DFT results

Calculations on the reaction [C4H9S]* + InMe3 → Me* + [C4H9S]InMe2 (InMe3 = trimethylindium) at a full inhibitor layer of butanethiol (bound by BuSH → C4H9S* + ½ H2; 5.6 per nm²), less one molecule per cell, on bare TiN(100) (1.78 nm² cell, gas at 10 Pa) with transition-state theory on rev-vdW-DF2//r2SCAN+rVV10 (remark: not checked against measurements; from a constrained structure, not a true saddle; in the adsorbed product the ligand only bridges to the surface; the products lie above the transition state; the reference layer relaxed to a lower form; the top may be a constrained point on the way into the layer; with estimated vibrations) yield a log kb (base 10, backward reaction, s⁻¹) at 250 °C of 11.9.